First-principles data

* bare Cu(111) surface, reaction AlH3(NMe3) → AlH3* + NMe3* (AlH3(NMe3) = trihydrido(trimethylamine)aluminium), 0.88 nm² cell: r2SCAN+rVV10 (remark: the saddle may be that of another motion) dTS(Al–N) of the bond cleaved in the reaction 3.49 angstrom, minimum possible magnitude of the transition state's imaginary frequency 62 1/cm